First-principles data

formula	symmetry	system	functional	result	experimental value
Ge11Si4C	Pm	-	DFT (PBE)	cell parameter a 6.806 Å; unit cell dimension b 3.933 Å; lattice parameter c 13.01 Å	-
Na₄SnO₃	P1, No. 1	-	DFT (PBEsol)	cell parameter a 5.807 Å; unit cell dimension b 5.875 Å; lattice parameter c 8.806 Å	-
In₃As₂Sb	I4̄m2, No. 119	tin on the antimony site, on 1 of 5 sublattice sites	r2SCAN meta-GGA	cell parameter a 4.415 Å; lattice parameter c 18.85 Å; ⟨d⟩ from the doped site to its 4 NNs 2.758 Å; atomic volume change ΔΩ/Ω_0 -0.404 %	-
hexagonal LaCl₃	P6₃/m, No. 176	-	DFT (PBEsol)	cell parameter a 7.427 Å; lattice parameter c 4.312 Å; ρ 3.954 g/cm^3; average nearest-neighbor distance ⟨d_NN⟩ 2.916 Å; average bond length from La to its 9 closest atoms 2.921 Å	a = 7.483, c = 4.375 Å, density 3.86 g/cm³ (single crystal)